We ran DFT (r2SCAN) on Y8NSe3S4 in R-3m, rhombohedral and found that its interband imaginary permittivity ε″ at 0.5 eV is 66, its interband imaginary permittivity ε″ at 0.75 eV is 38, its interband imaginary permittivity ε″ at 1 eV is 27, its interband imaginary permittivity ε″ at 1.25 eV is 18, its interband imaginary permittivity ε″ at 1.5 eV is 10 and its interband imaginary permittivity ε″ at 2 eV is 5.7.
When Sc3TiNi8 intermetallic in R3m, rhombohedral is calculated with DFT (r2SCAN), the interband imaginary permittivity ε″ at 0.5 eV is 111, the interband imaginary permittivity ε″ at 0.75 eV is 67, the interband imaginary permittivity ε″ at 1 eV is 51, the interband imaginary permittivity ε″ at 1.25 eV is 50, the interband imaginary permittivity ε″ at 1.5 eV is 48 and the interband imaginary permittivity ε″ at 2 eV is 20.
When Ca5Pt2Ag intermetallic in I4/mcm, tetragonal is calculated with DFT (r2SCAN), the interband imaginary permittivity ε″ at 0.5 eV is 58, the interband imaginary permittivity ε″ at 0.75 eV is 40, the interband imaginary permittivity ε″ at 1 eV is 31, the interband imaginary permittivity ε″ at 1.25 eV is 21, the interband imaginary permittivity ε″ at 1.5 eV is 17 and the interband imaginary permittivity ε″ at 2 eV is 11.
We ran DFT (r2SCAN) on Sr2NiPtZn6 intermetallic in Fm-3m, cubic and found that its interband imaginary permittivity ε″ at 0.5 eV is 15, its interband imaginary permittivity ε″ at 0.75 eV is 5.5, its interband imaginary permittivity ε″ at 1 eV is 7.2, its interband imaginary permittivity ε″ at 1.25 eV is 14, its interband imaginary permittivity ε″ at 1.5 eV is 12 and its interband imaginary permittivity ε″ at 2 eV is 13.
When YAg7Al5 intermetallic in Imm2, orthorhombic is calculated with DFT (r2SCAN), the interband imaginary permittivity ε″ at 0.5 eV is 68, the interband imaginary permittivity ε″ at 0.75 eV is 64, the interband imaginary permittivity ε″ at 1 eV is 54, the interband imaginary permittivity ε″ at 1.25 eV is 40, the interband imaginary permittivity ε″ at 1.5 eV is 28 and the interband imaginary permittivity ε″ at 2 eV is 23.
We ran DFT (r2SCAN) on Hf4RuZn3 intermetallic in P4/mmm, tetragonal and found that its interband imaginary permittivity ε″ at 0.5 eV is 39, its interband imaginary permittivity ε″ at 0.75 eV is 29, its interband imaginary permittivity ε″ at 1 eV is 29, its interband imaginary permittivity ε″ at 1.25 eV is 29, its interband imaginary permittivity ε″ at 1.5 eV is 28 and its interband imaginary permittivity ε″ at 2 eV is 28.
When Ni3Au2Ga2 intermetallic in R-3m, rhombohedral is calculated with DFT (r2SCAN), the interband imaginary permittivity ε″ at 3 eV is 12 and the interband imaginary permittivity ε″ at 5 eV is 7.2.
When Y4ZrCu5 in P4/mmm is calculated with DFT (r2SCAN), the interband imaginary permittivity ε″ at 0.5 eV is 84, the interband imaginary permittivity ε″ at 0.75 eV is 53, the interband imaginary permittivity ε″ at 1 eV is 33, the interband imaginary permittivity ε″ at 1.25 eV is 17, the interband imaginary permittivity ε″ at 1.5 eV is 9.6 and the interband imaginary permittivity ε″ at 2 eV is 7.6.
When Y2Ir2Zn15 intermetallic in R-3m, rhombohedral is calculated with DFT (r2SCAN), the interband imaginary permittivity ε″ at 3 eV is 11 and the interband imaginary permittivity ε″ at 5 eV is 7.7.
We ran r²SCAN+rVV10 on CuSb2 in P-3m1 and found that its interband imaginary permittivity ε″ at 3 eV is 9.5 and its interband imaginary permittivity ε″ at 5 eV is 4.3.
We ran DFT (r2SCAN) on SrLaRh2Ga4 intermetallic in Amm2, orthorhombic and found that its interband imaginary permittivity ε″ at 3 eV is 11 and its interband imaginary permittivity ε″ at 5 eV is 6.0.
We ran DFT (r2SCAN) on Ni3Pt4B2 (nickel platinum boride) in C2/m, monoclinic and found that its interband imaginary permittivity ε″ at 3 eV is 11 and its interband imaginary permittivity ε″ at 5 eV is 7.3.